Computed values

[GW (G₀W₀@PBE)] LiBaAs (P-6m2): theoretical band gap = 1.14 eV